Calculated properties

Q: What does diode avalanche simulation with ionisation coefficients from HSE06-matched PBE bands and PBE phonons give for a 1.55-µm-thick InP layer doped at 1 × 10¹⁵ cm⁻³?
A: The breakdown voltage is 67.2 V.

Task: estimate the VASP (PBE) result for a 40 µm 4H-GaN drift layer doped at 2×10¹⁵ cm⁻³.
Answer: breakdown voltage 4400 V, log10 of the tunnelling current at breakdown -1.04 A/cm², electrons' drift velocity at breakdown 1.04 10⁷ cm/s and holes' ionisation threshold 2.98 eV

Q: What does VASP (mBJ) give for a 0.92-µm-thick Ga3InAsP3 layer doped at 1 × 10¹⁵ cm⁻³?
A: The breakdown voltage is 48.8 V and the field at which holes ionise 10⁴ times per cm is 0.515 MV/cm.

Task: estimate the VASP (mBJ) result for a 1.2-µm-thick AlAs layer doped at 2 × 10¹⁵ cm⁻³.
Answer: breakdown voltage 59.3 V, electrons' drift velocity at breakdown 0.630 10⁷ cm/s and field at which holes ionise 10⁴ times per cm 0.589 MV/cm

Q: What does Quantum ESPRESSO (PBE) give for 20 µm of 4H-BAs, doped to 3.7e15 cm⁻³?
A: The breakdown voltage is 571 V, the peak field at breakdown is 0.861 MV/cm, the field at which electrons ionise 10⁴ times per cm is 1.11 MV/cm and the electrons' drift velocity at breakdown is 0.859 10⁷ cm/s.

Task: estimate the Quantum ESPRESSO (PBE) result for 3.3 µm of 4H-BN, doped to 7e15 cm⁻³.
Answer: breakdown voltage 1740 V, field at which electrons ionise 10⁴ times per cm 8.97 MV/cm and holes' ionisation threshold 7.05 eV

Q: What does VASP (PBE) give for a 1.5-µm-thick AlGa3As4 layer doped at 1 × 10¹⁵ cm⁻³?
A: The breakdown voltage is 40.9 V, the log10 of the tunnelling current at breakdown is -3.47 A/cm², the electrons' drift velocity at breakdown is 0.552 10⁷ cm/s and the field at which holes ionise 10⁴ times per cm is 0.281 MV/cm.

Task: estimate the PBE bands corrected to HSE06 with PBE electron-phonon scattering, in energy-diffusion and device equations result for a cubic (3C) AlGaN2 layer with a thickness of 20 µm and a doping density of 5.5 × 10¹⁵ cm⁻³.
Answer: breakdown voltage 3420 V and peak field at breakdown 2.84 MV/cm

Task: estimate the Quantum ESPRESSO (PBE) result for a 10-µm-thick diamond-cubic carbon drift layer doped at 2×10¹⁵ cm⁻³.
Answer: breakdown voltage 2110 V, peak field at breakdown 2.43 MV/cm and holes' ionisation threshold 6.30 eV

Q: What does VASP (mBJ) give for a 0.95-µm-thick In4AsP3 layer doped at 1 × 10¹⁵ cm⁻³?
A: The breakdown voltage is 42.3 V, the log10 of the tunnelling current at breakdown is -12.1 A/cm² and the electrons' drift velocity at breakdown is 0.512 10⁷ cm/s.

Q: What does VASP (PBE) give for 1.55 µm of Al3GaSb4, doped to 1e15 cm⁻³?
A: The breakdown voltage is 32.9 V, the log10 of the tunnelling current at breakdown is -10.8 A/cm², the electrons' ionisation threshold is 2.31 eV and the electrons' drift velocity at breakdown is 0.512 10⁷ cm/s.

Q: What does VASP (PBE) give for 1 µm of GaP, doped to 1e15 cm⁻³?
A: The breakdown voltage is 41.2 V and the electrons' ionisation threshold is 2.74 eV.

Task: estimate the VASP (mBJ) result for a 1.5-µm-thick Ga4AsP3 layer doped at 1 × 10¹⁵ cm⁻³.
Answer: breakdown voltage 73.7 V and electrons' ionisation threshold 3.42 eV

Task: estimate the VASP (PBE) result for a 1.55-µm-thick AlGaAs2 layer doped at 1 × 10¹⁵ cm⁻³.
Answer: breakdown voltage 48.2 V, log10 of the tunnelling current at breakdown -10 A/cm², electrons' ionisation threshold 2.54 eV, electrons' drift velocity at breakdown 0.592 10⁷ cm/s and field at which holes ionise 10⁴ times per cm 0.347 MV/cm

Q: What does VASP (PBE) give for a Ga3InP4 layer with thickness d = 0.8 µm and doping N = 1·10¹⁶ cm⁻³?
A: The breakdown voltage is 36.9 V, the log10 of the tunnelling current at breakdown is -11.4 A/cm² and the field at which holes ionise 10⁴ times per cm is 0.428 MV/cm.

Task: estimate the Quantum ESPRESSO (PBE) result for a cubic (3C) BP layer with a thickness of 20 µm and a doping density of 5 × 10¹⁵ cm⁻³.
Answer: breakdown voltage 249 V, peak field at breakdown 0.692 MV/cm, field at which electrons ionise 10⁴ times per cm 0.762 MV/cm and electrons' drift velocity at breakdown 1.32 10⁷ cm/s